Simulation summary

r2SCAN gives CoPd5Si2 (#11) a formation energy of -0.5 eV/atom.

r2SCAN+U predicts that Lu2NiO4 (P-1) has a formation energy of -3.1 eV/atom.

r2SCAN gives LiAgGeO2 (#136) a formation energy of -1.2 eV/atom.

r2SCAN gives magnesium hexafluorosilicate (MgSiF6) (#148) a formation energy of -3.6 eV/atom.

r2SCAN gives Mn2NbSn (#225) a formation energy of -0.1 eV/atom.

r2SCAN gives Ca2Ag2SiO5 (C2) (no spin) a formation energy of -2.3 eV/atom.

r2SCAN gives SrPdBi2 (#25) (treated as non-magnetic) a formation energy of -0.6 eV/atom.

r2SCAN+D4 predicts that CdAlBiSe (#156) has a formation energy of -0.4 eV/atom.

r2SCAN predicts that C15 TaV2 (#227) has a formation energy of -0.1 eV/atom.

r2SCAN predicts that CaTi2O4 (I4122) has a formation energy of -3.1 eV/atom.

r2SCAN+U predicts that Sr2LaCoO5 (#51) has a formation energy of -2.8 eV/atom.

PBEsol gives Co5Cu3Be8 (#221) a formation energy of -0.3 eV/atom.